{"formula": "RuNiAl2", "sg": "Pmmm", "case": "P4/mmm order with 33% unlike pairs", "xc": "PET-OMat-S (machine-learned potential)", "energy relative to the Cmmm ordering [meV atom⁻¹]": 24.02}